Simulation summary

SiO2 (P21/c) by TASK → average electron effective mass 0.59 m_0 [lab value: SiO2 (amorphous): electron mass = 0.5 m_e (film, tunnelling effective mass, thermally grown thin oxide, Fowler-Nordheim tunnelling)]
BeHg3S4 (P-43m) by DFT (LDA) → average electron effective mass 0.07 m_0
ZrS2Br2 (C2/m) by rev-vdW-DF2 (remark: doubtful) → average electron effective mass 1.59 m_0
MgNiO2 (Pmmm) by DFT-PBEsol → average electron effective mass 1.04 m_0
Hf2TiSiO8 (P2/m), at 9 GPa by GLLB-SC → average electron effective mass 1.70 m_0
Bi2Sb2SeTe5 (Cm) by DFT-r2SCAN → average electron effective mass 0.16 m_0
Zn2Ge3O8 (C2/m) by OFR2 → average electron effective mass 0.26 m_0
Pb2SnZr3O9 (P4/mmm) by DFT-PBEsol (remark: doubtful) → average electron effective mass 0.26 m_0
Fr3KBr4 (Cmmm), -3% uniaxial strain along [010] by DFT-PBEsol → average electron effective mass 0.33 m_0
C23H12F3NO6S4 (P-1) by rVV10 → average electron effective mass 4.54 m_0
monoclinic gallium sesquisulfide (Cc), +1.12% shear strain between [001] and [010] by DFT-PBEsol → average electron effective mass 0.22 m_0
AlGaS3 (R3m) by HSE06+D3 → average electron effective mass 0.32 m_0